{"formula": "β-Si3N4", "sg": "P63/m", "case": "Cr on Si's site, charge +1, spin 1/2, about Cs symmetry, nucleus: Si with 4 N at 1.72 to 1.76 Å, 3.11 Å from the atom with the most spin, mean of 2 alike", "xc": "HSE06", "remark": "the isotropic part lacks core polarization", "principal ²⁹Si hyperfine value (smallest in size) [MHz]": -2.16, "principal ²⁹Si hyperfine value (middle in size) [MHz]": -2.75, "principal ²⁹Si hyperfine value (largest in size) [MHz]": -4.38}
{"formula": "Ge", "sg": "Fd-3m", "case": "B on Ge's site at the intrinsic stacking fault on (111), charge 0, with its carrier, as in a heavily doped crystal", "xc": "PBEsol on rescaled r2SCAN geometries (VASP)", "remark": "not checked against measurements", "segregation energy (on the site nearest the fault plane, negative if bound) [eV]": 0.039, "segregation energy (on the lowest site near the fault, negative if bound) [eV]": -0.010}
{"formula": "cubic Cu", "sg": "Fm-3m, #225", "case": "Mn solute atom at the (111) surface, substitutional Mn in the Cu edge row of a close-packed step (type B, triangular microfacet), Mn–Mn spacing 7.6 Å along the step, unreconstructed vicinal (332) with 11.7 Å terraces", "xc": "PBEsol", "height above the unrelaxed step edge [Å]": -0.02, "offset from the unrelaxed step edge towards the lower terrace [Å]": 0.00, "shortest Mn-Cu distance [Å]": 2.53}
{"formula": "reaction cyclo[C(CH2CH3)(O)CHCHCHCHCH]* → PhEt* + O* on Ru(0001)", "case": "PhEt: ethylbenzene", "xc": "harmonic transition-state theory on rev-vdW-DF2", "remark": "this method missed its lab check on barriers", "log10 of the forward rate constant in s⁻¹ (200 °C)": 9.3, "log10 of the forward rate constant in s⁻¹ (300 °C)": 10.0, "log10 of the forward rate constant in s⁻¹ (400 °C)": 10.4, "log10 of the backward rate constant in s⁻¹ (300 °C, per site at unit coverages)": -3.3}
{"formula": "interstitial O near the interface of amorphous HfO2 on amorphous InGaZn4O7", "case": "1.2 Å into the amorphous HfO2 from interface 1, bonded to 2 O at charge +2, bonded to 2 Hf + 1 Zn at charge -2", "xc": "HISS", "remark": "one site in one model; includes a wider rearrangement of the stack; the defect moves or rebonds away from this site; the same calculation in HSE06 missed its lab check", "effective correlation energy U (charge -1) [eV]": -0.67}
{"formula": "oxygen vacancy (V_O) close to the interface between amorphous Al2O3 and amorphous InGa3Zn2O8", "case": "1.1 Å into the amorphous InGa3Zn2O8 from interface 1, total charge +2, reaction: H in the O vacancy + H on a nearby anion → the vacancy + H2", "xc": "HISS", "remark": "one path at one site in one model; not checked against measurements", "reverse barrier [eV]": 0.65}
{"formula": "antipolar orthorhombic (Pbca) ZrO2 with Lu on 6.25% of the cation sites and compensating vacancies on 1.56% of the O sites", "case": "stress-free, one quasi-random Zr30Lu2O63 cell", "xc": "HSE06 on r2SCAN+rVV10 geometries", "remark": "not checked against measurements", "computed band gap (counting any defect levels) [eV]": 4.92}
{"formula": "amorphous Ga-Zn-O with Ga:Zn = 1:5", "case": "O atom (bonded to 4 Zn; 3.66 Å from the defect) at an O vacancy holding one H (charge -1; as H on metal; the missing O was bonded to 4 Zn; nearest metals Zn at 1.4 Å, Zn at 1.6 Å, Zn at 1.8 Å, Zn at 2.2 Å and Zn at 3.6 Å)", "xc": "r2SCAN", "remark": "not checked against measurements; a learned potential made the glass; metals trap two of the electrons, and in HSE06 such forms are almost never as stable as charge +1; without the cell's charged background, about 0.2 eV higher per unit of positive charge; with the core hole its sign may differ", "initial-state O 1s binding-energy shift (relative to its element's mean in the defect-free film) [eV]": -0.64, "initial-state O 1s binding-energy shift (relative to the same atom without the defect) [eV]": -0.07}
{"formula": "short-circuited TiN(111)/Hf0.5Zr0.5O2(001)/TiN(111) capacitor with a polar Pca2_1 film and Ti-terminated electrodes", "case": "thickness 8 cation planes, ordered alloy, NaCl-type TiN strained to the film, abrupt single-domain model, cubic fluorite as the polarization reference, top interface with 1/2 additional O per outermost cation, polarization down (away from the top)", "xc": "r2SCAN+rVV10", "remark": "not checked against measurements; the film became distorted at an interface; the reference film became distorted at an interface", "shift of the top interface's electron barrier from the stoichiometric interface's [eV]": -0.19}
{"formula": "cubic Al3Zr intermetallic", "sg": "Pm-3m, #221", "case": "migration of a lattice Zr atom into a neighboring V_Zr site, hop length 4.09 Å, hop vector (1, 0, 0) in units of the lattice vectors a, b, c", "xc": "LAK + a wind-force scattering model", "remark": "the same calculation in r2SCAN missed its lab check; may depend on the cell's size; another atom leaves its site on the way; its sign is often wrong in transition metals", "electron-wind coefficient K, the wind's effective charge times the resistivity (negative if pushed along the electron flow) (current along the jump) [μΩ cm]": -424}
{"formula": "cubic Co", "sg": "Fm-3m, #225", "case": "unsupported (110) film with a thickness of 0.73 nm, made, conduction along [001] at 300 K, 6 atomic planes thick", "xc": "RPBE on rescaled PBEsol geometries", "remark": "not checked against measurements", "ballistic conductance per width (Fermi level shifted by -0.2 eV) [G₀/nm]": 11.2, "ballistic conductance per width (Fermi level shifted by -0.1 eV) [G₀/nm]": 11.7, "ballistic conductance per width (Fermi level shifted by +0.1 eV) [G₀/nm]": 12.5, "ballistic conductance per width (Fermi level shifted by +0.2 eV) [G₀/nm]": 13.8}
{"formula": "amorphous SiO2 at a coverage of 4.1 OH/nm² after conversion of one O-H* site to O-Ru(CO)3(tmm·H)* by Ru(tmm)(CO)3 with no gaseous byproduct", "case": "H2 adsorbed, A = 1.45 nm² per cell", "xc": "HSE06-D3(BJ)//r2SCAN+rVV10", "remark": "not checked against measurements; one patch of a glass that a learned potential made; the slab has a lower form", "molecular adsorption energy (negative if bound) [eV]": -0.11}